{"formula": "Zr3C2", "sg": "R-3m, #166", "case": "(11-20) surface plane, 9.9 Å slab", "xc": "HSE06 hybrid DFT", "E_vac − EF [eV]": 3.0}
{"formula": "LaNiAs2", "sg": "P4/nmm, #129", "case": "(100) surface plane, 4.0 Å slab", "xc": "HSE12", "remark": "doubtful", "E_vac − EF [eV]": 4.3}
{"formula": "BaMg2Au", "sg": "Cmcm, #63", "case": "(001) surface plane, 16.8 Å slab", "xc": "PBEsol+D3", "E_vac − EF [eV]": 3.2}
{"formula": "Ti3Ir2NiGa3", "sg": "P-62m", "case": "(10-10) surface, 18.4 Å film", "xc": "vdW-DF-cx", "E_vac − EF [eV]": 4.1}
{"formula": "Y5TeSe5", "sg": "C2/m, #12", "case": "(100) surface plane, 12.2 Å slab", "xc": "TM", "E_vac − EF [eV]": 3.3}
{"formula": "Sr3PdCu", "case": "(010) film, about 8 Å thick (on the ordered crystal's own axes), with Na for the outermost Sr", "xc": "GGA-PBEsol", "E_vac − EF [eV]": 3.1}
{"formula": "Ti3Ru2Sn3", "sg": "P-62m, #189", "case": "(10-10) surface plane, 6.3 Å slab", "xc": "r2SCAN meta-GGA", "E_vac − EF [eV]": 4.3}
{"formula": "TaNi3", "sg": "P6_3/mmc, #194", "case": "(0001) surface plane, 8.5 Å slab", "xc": "HSE06 hybrid DFT", "E_vac − EF [eV]": 4.8}
{"formula": "LaPdAuAg", "sg": "R3m, #160", "case": "(11-20) surface plane, 11.5 Å slab", "xc": "r2SCAN meta-GGA", "E_vac − EF [eV]": 3.7}
{"formula": "IrRh3", "sg": "Pmmm, #47", "case": "(110) surface plane, 4.4 Å slab", "xc": "SOGGA", "E_vac − EF [eV]": 5.3}
{"formula": "Hf3Ir2RhAl3", "sg": "P-62m, #189", "case": "(10-10) surface plane, 6.2 Å slab", "xc": "DFT-LDA", "E_vac − EF [eV]": 3.6}
{"formula": "Sr3Ga4", "sg": "Immm, #71", "case": "(100) surface plane, 8.6 Å slab", "xc": "r2SCAN meta-GGA", "E_vac − EF [eV]": 3.0}